Formula & Case & Functional & Remark & Harmonic vibrational frequency (intensity-weighted average) [1/cm] \\
\hline
α-cristobalite SiO2(101) surface with 4.9 single silanol groups per nm² & band of the O-H stretch of weakly hydrogen-bonded OH bonded to Si (the higher in wavenumber of 2 such; 2 modes per cell) at the reacting site before the step O-H* + Hf(MeCp)2Me(OMe) → O-Hf(MeCp)2(OMe)* + CH4, supercell cross-section 1.6 nm² & DFT (PBEsol) & such values missed their lab check in r2SCAN+rVV10 & 3588 \\